formula & symmetry & case & functional & remark & substitution energy E$_{sub}$ [eV] \\
\hline
hexagonal RhLa$_{2}$Si$_{3}$ & P6/mmm & Al$_{Si}$, 1/12 substitution & HSE06 & - & 0.78 \\
trigonal SnZr$_{2}$HfS$_{8}$ & P3m1 & Br$_{S}$ (site 1 of 8), 1/24 substitution & LDA & doubtful: it includes the strain energy of another functional's geometry & -0.09 \\
rock salt cerium monoantimonide & - & Pb$_{Sb}$, 1/16 substitution & rMS-RPBEl & doubtful: it includes the strain energy of another functional's geometry & 1.46 \\
tetragonal Cu$_{3}$Ni & P4/mmm & Li$_{Cu}$ (next to 8 Cu and 4 Ni), 1/24 substitution & r2SCAN & - & -0.01 \\
rock salt yttrium(III) nitride & Fm$\bar{3}$m & Pb$_{Y}$, 1/16 substitution & MS-B86bl & doubtful: it includes the strain energy of another functional's geometry & 5.83 \\
tetragonal Zn$_{3}$Ir$_{4}$Si & I4/mmm & Cu$_{Zn}$ (14-fold site), 1/12 substitution & HSE06 & - & 1.15 \\
monoclinic Au$_{4}$Ti & C2/m & Co$_{Au}$, 1/24 substitution & PBEsol & - & 0.19 \\
monoclinic In$_{3}$P$_{2}$Sb & Cm & Sn$_{In}$ (site 1 of 6), 1/18 substitution & r2SCAN & doubtful & 1.04 \\
minium (trilead tetraoxide) & - & Cd$_{Pb}$ (3-fold site), 1/12 substitution & PBEsol & - & 0.64 \\
triclinic Zn$_{5}$Cd$_{2}$Te$_{7}$ & P1 & Al$_{Zn}$ (site 2 of 5), 1/10 substitution & r2SCAN & doubtful & 1.32 \\
orthorhombic Sn$_{2}$InAu$_{4}$ & Pbam & Pt$_{Au}$ (next to 2 Au, 2 In and 3 Sn), 1/16 substitution & r2SCAN & - & -0.48 \\
Cd3Zn4S3Te4 & R3m & Bi substituting for S (site 2 of 3), 1 in 9 & PET-OMat-S (machine-learned potential) & - & 2.32 \\